BN [P-6m2], sheet, 4 layers / r²SCAN (remark: doubtful: it includes the strain energy of another functional's geometry) / cleavage energy 0.10 J/m²
diamond cubic Si [Fd-3m] / WC / bulk modulus 91 GPa; vs lab value: bulk modulus = 98.8 GPa (isothermal)
Al2PAs [P-4m2], Ge substituting for As, 1 in 8 / rev-vdW-DF2 / substitution energy 1.97 eV
scandium aluminum nitride (ScAlN₂) [P3m1], point defect C_N (next to 3 Al and 1 Sc), 1/18 substitution / LDA (remark: doubtful) / net spin moment of the cell 1 μB
low-cristobalite AlPO4 [C2221] / WC (remark: doubtful: it includes the strain energy of another functional's geometry) / formation energy -2.69 eV per atom; vs lab value: AlPO4 (hexagonal, P3121): formation enthalpy = -1734 kJ/mol (298.15 K)
Hf-Zr-W compound HfZrW₄ [F4̄3m], point defect Mo_Hf, 1/4 substitution / GGA-PBEsol (remark: doubtful: it includes the strain energy of another functional's geometry) / substitution energy 1.66 eV
Al₂AsPO₈ [P222], point defect As_Al⁰ (site 2 of 2), 24 atoms per supercell, pure elements as reference / SevenNet-l3i5+D3(BJ) (machine-learned potential) / formation energy 6.01 eV
Ir₄SiGe₃ [R3], point defect Ir_Ge⁰, cell size N_atoms = 32 / GGA-PBE / density of states within about 0.4 eV of the Fermi level 0.391 states/eV per atom